First-principles data

Within HSE06-D3(BJ)//r2SCAN+rVV10, the reaction [C4H7O2]* + Hf(NMe2)4 → NMe2* + [C4H7O2]Hf(NMe2)3* (Hf(NMe2)4 = tetrakis(dimethylamido)hafnium) at a full inhibitor layer of butanoic acid (bound by nPrCOOH + OH* → C4H7O2* + H2O; 5.0 per nm²) on OH-terminated amorphous HfO2 (6.7 OH nm⁻²) (1.19 nm² cell) (remark: not checked against measurements; from a constrained structure, not a true saddle; one patch of a glass that a learned potential made) is found to have a transition-state energy (relative to the separated reactants) of 2.80 eV and an activation barrier (from the adsorbed state) of 3.52 eV.
The reaction MoO2Cl2 → MoOCl2* + O* at a full inhibitor layer of butanethiol (bound by BuSH → C4H9S* + ½ H2; 6.1 per nm²), less one molecule per cell, on bare W(110) surface (1.48 nm² cell) was studied in optB88-vdW//r2SCAN+rVV10 (remark: not checked against measurements; the reference layer relaxed to a lower form; the top may be a constrained point on the way into the layer), where its transition-state energy (relative to the separated reactants) equals -0.80 eV and its shift of the transition-state energy by the inhibitor (inhibited less uninhibited surface, each at its best site) equals 3.49 eV.